DFT results

[r²SCAN] PdCu4Ge (C2/m): unscreened plasma energy of free electrons = 6.45 eV, least unscreened plasma energy over polarisations = 5.93 eV, lowest plasmon = 16.01 eV, plasmonic quality −ε1/ε2 at 633 nm = 0.83, sunlight absorbed by an opaque piece = 29 %, daylight through a 10 nm film = 33 %
[r2SCAN+U] CuRuO4 (P21/c): states at the Fermi level = 0.23 per eV per atom